Calculated properties

RhNb [P2/m, No. 10] (P = 9 GPa) was studied in DFT-r2SCAN, where its calculated E_gap equals 0.00 eV. In experiments on RhNb (L1_0, P4/mmm) at ambient pressure, the band gap is 0 eV (a metal, no gap).
Within SOGGA, AlAgNaF₆ [C2, No. 5] is found to have a calculated E_gap of 0.00 eV.
Within DFT-PBEsol, Mg₄SeO₃ [Pm-3m, No. 221] is found to have a calculated E_gap of 3.12 eV.
Al5As4Sb [I-4m2] (-0.5% uniaxial strain along [001]) was studied in DFT-HSE06, where its calculated E_gap equals 1.76 eV.
NbPtAl2 [P4/mmm] (-0.75% uniaxial strain along [001]) was studied in PBEsol+DMFT, where its calculated E_gap equals 0.00 eV.
Ti2WCu [P4/mmm] was studied in AM05, where its calculated E_gap equals 0.00 eV.
Within TM, MgVRh2 [P4/mmm] is found to have a calculated E_gap of 0.00 eV.
TaLaCa₂O₆ [R-3, No. 148] (+1.6% biaxial (0001) strain at constant perpendicular cell length) was studied in DFT-r2SCAN, where its calculated E_gap equals 4.13 eV.
Within DFT-HSE06, Ba2LaNbO6 [C2/m] is found to have a calculated E_gap of 4.58 eV.
Within DFT-HSE06, AuCuCs₂Cl₆ [I4/mmm, No. 139] (remark: doubtful: two programs disagree under PBEsol) is found to have a calculated E_gap of 1.47 eV.
Zn₃LaCd₂ [P6/mmm, No. 191] (keeping the Mg₂LaZn₃ lattice) was studied in r2SCAN-L, where its calculated E_gap equals 0.00 eV.
Pd₂CaSiAs [Fmm2, No. 42] was studied in DFT-HSE06, where its calculated E_gap equals 0.00 eV.